trigonal HgAsP (11-20) surface [P3m1], 7.0 Å thick film; mBEEF; valence band maximum below the vacuum level: 5.02 eV
hexagonal Au2Sb (0001) surface [P63/mmc], 12.8 Å thick film; r²SCAN+SOC; surface energy σ: 1.22 J/m²
monoclinic Co2PtNi6 [C2/m]; DFT-PBEsol; net spin moment: 0.85 μB per atom
trigonal Hf8Ga2C3N3 [P-3m1], neutral N vacancy (V_N) (site 2 of 2), 48-atom supercell, referenced to the pure elements; DFT-HSE06 (remark: doubtful: it includes the strain energy of another functional's geometry); formation enthalpy: 4.32 eV
orthorhombic Pd5Sn [Cmmm], neutral Pd vacancy (V_Pd) (site 1 of 3), supercell size: 36 atoms; DFT-PBEsol; N(E) within ~0.4 eV of EF: 0.726 states/eV per atom
Ca8Pt5Au [I-4]; DFT-r2SCAN; a-axis lattice constant: 8.781 angstrom; unit-cell parameter c: 8.760 angstrom
tetragonal TiNi2ZnAl4 [I4/mmm], Mo at the Ti position (Mo_Ti), 1 out of 4; DFT-r2SCAN; substitution energy: 0.29 eV
Ni2AuZn, slab model of the (100) surface, thickness ≈ 8 Å, indices referred to the ordered cell, Cu substituted for the outermost Au; DFT-HSE06; largest local magnetic moment (spin contribution): 0.969 Bohr magnetons